With r2SCAN+rVV10 with HSE06 band edges, we obtain for orthorhombic Sr₂Ta₂O₇(010)/cubic GaAs(110) a valence band lineup (Sr₂Ta₂O₇ measured from GaAs) of -3.92 eV and a conduction band lineup (Sr₂Ta₂O₇ measured from GaAs) of -0.866 eV.